First-principles data

monoclinic Ni6ScC2S2 [Pm]
functional: DFT-PBEsol
mean distance from S to its 4 nearest neighbours: 2.267 Å

monoclinic Zn2Hg4S3Te3 [Pm]
functional: DFT-PBEsol
mean distance from S to its 4 nearest neighbours: 2.517 Å